First-principles data

Task: estimate the PET-OMAD-S (machine-learned potential) result for InAlS3 (space group R3c, No. 161) (+3% shear strain between [11-20] and [0001]).
Answer: E_strained − E_unstrained 1.780 meV per atom and shearing stress 0.942 GPa

Q: What does r2SCAN meta-GGA give for Li5NCl2 (space group R-3m, No. 166) (+0.75% uniaxial strain along [1-100])?
A: The E_strained − E_unstrained is 0.188 meV per atom and the uniaxial stress (tension positive) is 0.587 GPa.